First-principles data

- an O vacancy with added 2 F near the interface of amorphous SiO2 on amorphous InGaZnO4, 1.2 Å into the amorphous InGaZnO4 from interface 2: HSE06 (remark: one site in one model; shallow levels aren't counted) stable charge across the gap of amorphous InGaZnO4 0.00 e
- an O vacancy with added F near the interface of amorphous Al2O3 on amorphous InGaZnO4, 6.6 Å into the amorphous InGaZnO4 from interface 2: HISS (remark: one site in one model; shallow levels aren't counted) stable charge across the gap of amorphous InGaZnO4 1 e